DFT results

Within DD-PBE0 on HSE06 geometries, the P(Ge)–V(Ge) pair in diamond-cubic Ge (at the measured lattice, charge -2, spin 1/2, about Cs symmetry, nucleus: Ge with 4 Ge at 2.46 to 2.53 Å, 2.53 Å from the atom with the most spin, mean of 2 alike) (remark: probably depends on the cell's size; sensitive to the k-mesh; the isotropic part lacks core polarization) is found to have an a_iso(⁷³Ge) of -23.4 MHz and a ⁷³Ge axial hyperfine parameter b (defined by A∥ = a + 2b) of -3.02 MHz.